{"formula": "W-Cu compound WCu5", "sg": "P6322", "xc": "DFT-PBE", "V/N [Å³/atom]": 12.7}
{"formula": "SiWO5", "sg": "I4mm", "xc": "DFT-PBEsol", "V/N [Å³/atom]": 14.8}